Calculated properties

Ca3HgBi2 in P-3m1 was studied in r2SCAN, where its density equals 6.70 g/cc, its formation energy with respect to competing phases equals 21 meV atom⁻¹, its cohesive energy equals 2.76 eV atom⁻¹ and its Fermi-level density of states equals 0.00 per eV per atom.

AgAlSnTe4 in I-4 was studied in r2SCAN, where its density equals 5.34 g/cc, its formation energy with respect to competing phases equals -4 meV atom⁻¹ and its cohesive energy equals 3.02 eV atom⁻¹.

VF3 in R-3c was studied in r2SCAN+U, where its density equals 3.57 g/cc and its formation energy with respect to competing phases equals -127 meV atom⁻¹. Measurements on VF3 (R-3c) find a density of 3.363 g/cm³ (292 K).

Th2AsON in P3m1 was studied in r2SCAN, where its density equals 9.47 g/cc, its formation energy with respect to competing phases equals -25 meV atom⁻¹ and its cohesive energy equals 7.02 eV atom⁻¹.